Calculated properties

Crystal, System, Method, Remark, ⁷¹Ga NMR quadrupolar coupling parameter C_Q [MHz], Asymmetry ηQ of the quadrupole coupling tensor
amorphous ternary oxide containing gallium and zinc in a mole ratio of 2 to 1, "Ga atom (bonded to 4 O and 1 H; to 5 O without the defect; 1.90 Å from the defect) at an O vacancy holding one H (charge -1; as H on metal; the missing O was bonded to 2 Ga and 2 Zn; nearest metals Ga at 1.6 Å, Ga at 2.1 Å, Zn at 2.4 Å, Zn at 3.3 Å and Zn at 3.4 Å)", r²SCAN, such values missed their lab check; a learned potential made the glass; metals trap two of the electrons; includes a lasting rearrangement of the glass, -22.9, 0.87